We ran transition-state theory on r²SCAN+rVV10 (no better than guessing on published processes) on the initial uptake of tetrakis(dimethylamido)hafnium after the inhibitor hexamethyldisilazane (100 Pa; a full layer wherever it stays) on pristine W(110) compared with an amorphous Si3N4 surface carrying 4.3 NH2 and 4.3 NH groups per nm² (under 10 Pa of precursor) (remark: this method missed its lab check on sticking probabilities; first steps on ideal surfaces, not a film's selectivity; one patch of a glass that a learned potential made; the slab has a lower form; this approach missed its lab check on selectivity) and found that its log10 of the W(110)/Si3N4 uptake rate ratio at 150 °C is -10.2, its log10 of the W(110)/Si3N4 uptake rate ratio at 250 °C is -8.7 and its log10 of the W(110)/Si3N4 uptake rate ratio at 350 °C is -7.4.